Calculated properties

crystal; case; theory; remark; result
free-standing pristine monolayer 1H-WSe2, at 4% biaxial tension; -; HSE06+rVV10 on r2SCAN+rVV10 geometries; -; "E_HOMO − E_vac -5.66 eV; E_LUMO − E_vac -4.18 eV"
lone Ir atom on a substrate-free pristine 1T-HfS2 single layer; adsorption geometry, 48-atom sheet under periodic boundary conditions; r2SCAN+rVV10; -; "energy of the highest occupied state referenced to the atom-side vacuum level -5.78 eV; lowest unoccupied level relative to vacuum on the atom side -5.45 eV"
single Zn atom on free-standing monolayer 1H-MoSe2 with a single Mo vacancy; adsorption geometry, 80-atom sheet under periodic boundary conditions; r2SCAN+rVV10; -; "energy of the highest occupied state referenced to the atom-side vacuum level -5.40 eV; lowest unoccupied level relative to vacuum on the atom side -5.06 eV"
one Mg atom on free-standing monolayer h-BN with a six-atom hole (one ring) whose 6 rim atoms each carry one H; adsorption geometry, 72-atom sheet under periodic boundary conditions; HSE06+rVV10 on r2SCAN+rVV10 geometries; -; "energy of the highest occupied state referenced to the atom-side vacuum level -5.02 eV; lowest unoccupied level relative to vacuum on the atom side -1.40 eV"
lone Cr atom on a substrate-free pristine 1T-HfS2 single layer; adsorption geometry, 48-atom sheet under periodic boundary conditions; r2SCAN+rVV10; -; "energy of the highest occupied state referenced to the atom-side vacuum level -4.89 eV; lowest unoccupied level relative to vacuum on the atom side -4.79 eV"
one Bi atom on free-standing monolayer 1H-MoS2 with a 21.8° tilt boundary of pentagons and heptagons, with S-S bonds; where it lands, in a periodic sheet of 120 atoms; r2SCAN+rVV10; the cell has a second, opposite boundary; "energy of the highest occupied state referenced to the atom-side vacuum level -5.18 eV; lowest unoccupied level relative to vacuum on the atom side -5.12 eV"
one Ru atom on free-standing monolayer GaSe with one Se vacancy in the upper face; where it lands from above, in a periodic sheet of 63 atoms; r2SCAN+rVV10; -; "energy of the highest occupied state referenced to the atom-side vacuum level -5.72 eV; lowest unoccupied level relative to vacuum on the atom side -4.48 eV"
one Rh adatom on unsupported monolayer 1H-MoS2 with both S sites of one vertical column occupied by O; adsorption geometry, 81-atom sheet under periodic boundary conditions; HSE06+rVV10 on r2SCAN+rVV10 geometries; -; "energy of the highest occupied state referenced to the atom-side vacuum level -5.54 eV; lowest unoccupied level relative to vacuum on the atom side -4.14 eV"
Cu single atom on pristine 1H-phase MoSe2 monolayer, free-standing; adsorption geometry, 81-atom sheet under periodic boundary conditions; HSE06+rVV10 on r2SCAN+rVV10 geometries; -; "energy of the highest occupied state referenced to the atom-side vacuum level -4.35 eV; lowest unoccupied level relative to vacuum on the atom side -3.75 eV"
one Ru adatom on defective free-standing monolayer 1T-PtSe2 (one Pt vacancy); adsorbed state reached from the upper face, periodic substrate layer of 47 atoms; r2SCAN+rVV10; -; "energy of the highest occupied state referenced to the atom-side vacuum level -4.83 eV; lowest unoccupied level relative to vacuum on the atom side -4.56 eV"
single Pb atom on freestanding pristine monolayer GaSe; adsorption geometry, 64-atom sheet under periodic boundary conditions; HSE06+rVV10 on r2SCAN+rVV10 geometries; -; "energy of the highest occupied state referenced to the atom-side vacuum level -4.33 eV; lowest unoccupied level relative to vacuum on the atom side -3.46 eV"
one Mn atom on free-standing monolayer h-BN with a single B vacancy whose 3 rim atoms are replaced by O; adsorption geometry, 71-atom sheet under periodic boundary conditions; r2SCAN+rVV10; -; "energy of the highest occupied state referenced to the atom-side vacuum level -3.46 eV; lowest unoccupied level relative to vacuum on the atom side -1.99 eV"